We ran r²SCAN on BaZnAm2O5 (I4/mcm) and found that its magnitude of CQ(Zn) is 16.8 MHz and its highest Zn NQR frequency is 4.96 MHz. We ran r²SCAN on MgLi3Na3Cl8 (R-3m, rhombohedral) and found that its magnitude of CQ(Li) is 0.011 MHz, its highest Li NQR frequency is 0.006 MHz, its electric field gradient Vzz at Mg is 0.162 ×10²¹ V/m², its Mg-site field-gradient asymmetry parameter is 0.00, its magnitude of CQ(Mg) is 0.777 MHz and its highest Mg NQR frequency is 0.233 MHz. We ran r²SCAN on La2Pd2Cu3 (C2/m) and found that its magnitude of CQ(Pd) is 197 MHz and its highest Pd NQR frequency is 58.2 MHz. We ran r²SCAN on Ba2In7Ge (P-4m2) and found that its magnitude of CQ(Ge) is 47.0 MHz and its highest Ge NQR frequency is 7.83 MHz. We ran r2SCAN+rVV10 on Sn2MnBiTe5 (P2_1, monoclinic) and found that its magnitude of CQ(Mn) is 13.6 MHz and its highest Mn NQR frequency is 3.89 MHz. When GaMnSr2O5 (Ima2, orthorhombic) is calculated with r2SCAN+U, the magnitude of CQ(Mn) is 5.87 MHz, the highest Mn NQR frequency is 1.76 MHz, the electric field gradient Vzz at Ga is -8.69 ×10²¹ V/m², the Ga-site field-gradient asymmetry parameter is 0.30, the magnitude of CQ(Ga) is 35.9 MHz and the highest Ga NQR frequency is 18.2 MHz. When Sn3Ir2CoSc3 (P-62m, hexagonal) is calculated with r²SCAN, the magnitude of CQ(Co) is 135 MHz, the highest Co NQR frequency is 28.9 MHz, the electric field gradient Vzz at Sn is 13.6 ×10²¹ V/m² and the Sn-site field-gradient asymmetry parameter is 0.33. We ran r²SCAN on ZrIn2Al (I-4m2) and found that its magnitude of CQ(Al) is 4.15 MHz and its highest Al NQR frequency is 1.25 MHz. We ran r²SCAN on Ti2MnCo3 (Cmmm) and found that its magnitude of CQ(Mn) is 4.88 MHz and its highest Mn NQR frequency is 1.35 MHz. We ran r²SCAN on FeMg2CaH8 (P-3m1, trigonal) and found that its magnitude of CQ(Mg) is 2.66 MHz, its highest Mg NQR frequency is 0.798 MHz, its electric field gradient Vzz at Fe is 0.96 ×10²¹ V/m² and its Fe-site field-gradient asymmetry parameter is 0.00. When NpCa2K2O6 (C2/m, monoclinic) is calculated with r2SCAN+U, the magnitude of CQ(Ca) is 3.29 MHz and the highest Ca NQR frequency is 0.705 MHz. We ran r²SCAN on ZnCaSrF6 (P-31c, trigonal) and found that its magnitude of CQ(Ca) is 2.40 MHz, its highest Ca NQR frequency is 0.513 MHz, its electric field gradient Vzz at Zn is 0.62 ×10²¹ V/m², its Zn-site field-gradient asymmetry parameter is 0.00, its magnitude of CQ(Zn) is 1.81 MHz and its highest Zn NQR frequency is 0.544 MHz.